Computed values

DFT-r2SCAN run on monoclinic MgCd5SeTe5 in Pm, neutral vacant Cd site (site 3 of 5), 24 atoms per supercell (remark: doubtful: the moment doesn't fit the electron count, so bands are partly filled on this k-mesh) finished: net spin moment of the cell = 1.538 μB, largest spin moment on one atom = 0.261 μB
DFT-r2SCAN run on tetragonal ScAl3As4S16 in I-4 finished: energy of formation = -0.60 eV per atom
DFT-HSE06 run on trigonal Mg2ZrPt3 in P-3m1, neutral vacant Mg site (site 1 of 3), pure-element reservoirs, 36-atom supercell (remark: doubtful: it includes the strain energy of another functional's geometry) finished: defect formation energy = 3.03 eV
BEEF-vdW run on Ca2Pt2Cd in Immm, (010) surface, 8.7 Å film (remark: doubtful: it includes the strain energy of another functional's geometry) finished: surface energy = 0.93 J/m²
DFT-HSE06 run on Cs2BiF6 in P-3m1, (10-10) surface, 22.4 Å film (remark: doubtful: the average over energy may be far from the value at the Fermi level itself, and can even change the other way) finished: density of states within about 0.2 eV of the Fermi level = 0.531 states/eV per atom
TASK run on MnHfF6 in Fm-3m, neutral Hf interstitial, 32-atom cell finished: net spin moment of the cell = 24.01 μB, largest spin moment on one atom = 4.713 μB
DFT-r2SCAN run on tetragonal Hf2Sn in I4/mcm, As atom occupying a Sn lattice site, sublattice concentration 1/8 finished: lattice constant a = 6.816 Å, lattice constant c = 5.580 Å, mean distance from the doped site to its 10 nearest neighbours = 2.850 Å, change in volume per atom = -1.724 %
r²SCAN+D3(BJ) run on (110) orthorhombic SrZnGa2 surface in Cmcm, film thickness 8.5 Å finished: density of states within about 0.2 eV of the Fermi level = 0.324 states/eV per atom
HISS run on monoclinic Au2Zn2Al in P2/c, Ge atom occupying an Al lattice site, sublattice concentration 1/6 finished: density of states within about 0.4 eV of the Fermi level = 0.242 states/eV per atom
SevenNet-l3i5 (machine-learned potential) run on orthorhombic YIrSn in Pnma finished: volume = 21.6 Å³ per atom
r²SCAN+rVV10 run on Au2AgIn2Sn in P-4m2 finished: density of states within about 0.4 eV of the Fermi level = 0.342 states/eV per atom
DFT-HSE06 run on Mg2YPd4Al in R-3m, (10-10) surface, 5.2 Å film (remark: doubtful: it includes the strain energy of another functional's geometry) finished: surface energy = 1.24 J/m²
DFT-r2SCAN run on (010) orthorhombic Ba2SrAg surface in Pnma, film thickness 11.1 Å finished: mean distance to the nearest neighbour = 3.350 Å, distance between the film's outermost nuclei = 9.493 Å, shortest distance between two atoms = 3.332 Å
DFT-r2SCAN run on monoclinic Zr3PdNi3As4 in Pm, neutral vacant As site (next to 2 Ni, 2 Pd and 3 Zr), 33 atoms per supercell finished: mean outward shift of the defect site's first shell of neighbours = -0.067 Å, largest shift of a host atom = 0.462 Å
r²SCAN+rVV10 run on rhombohedral Mn4Co3 in R-3, Mg atom occupying a Mn lattice site (next to 6 Co and 2 Mn), sublattice concentration 1/16 (remark: doubtful: it includes the strain energy of another functional's geometry) finished: substitution energy = 0.97 eV
DFT-PBEsol run on Sr2MgMoO6 in P-1, H substituting for O (site 1 of 3), 1 in 24 finished: lattice constant a = 5.535 Å, lattice constant b = 5.533 Å, lattice constant c = 5.577 Å, mean distance from the doped site to its 2 nearest neighbours = 2.045 Å, change in volume per atom = 0.059 %
DFT-r2SCAN run on Ta2AuAl in P4/mmm, (110) surface, 6.0 Å film finished: surface energy = 2.28 J/m²
r²SCAN+rVV10 run on (100) tetragonal BeCd3S4 surface in I-42m, film thickness 8.4 Å finished: surface energy = 1.32 J/m²
DFT-PBEsol run on tetragonal Ru2CoNi2Al5 in P4/mmm, Mo atom occupying a Ru lattice site, sublattice concentration 1/8 (remark: doubtful: the cell isn't fully relaxed) finished: substitution energy = 1.90 eV
PET-MAD-S 1.6+D3(BJ) (machine-learned potential) run on (001) orthorhombic MgNb2S4 surface in Pnnm, film thickness 8.4 Å finished: surface energy = 1.81 J/m²
r²SCAN+rVV10 run on (11-20) rhombohedral W4C3 surface in R-3m, film thickness 6.0 Å finished: surface energy = 2.87 J/m²
DFT-r2SCAN run on tetragonal Fe4Co4Ni5 in I4/m, neutral vacant Fe site, 26 atoms per supercell finished: mean outward shift of the defect site's first shell of neighbours = -0.038 Å, largest shift of a host atom = 0.087 Å
optPBE-vdW run on (100) monoclinic Pt4NiCu5 surface in C2/m, film thickness 13.0 Å (remark: doubtful: it includes the strain energy of another functional's geometry) finished: surface energy = 1.79 J/m²
rVV10 run on monoclinic ScSb5Se3Te6 in Cm, two-dimensional (2D) nanosheet, 1-layer slab finished: calculated band gap = 0.77 eV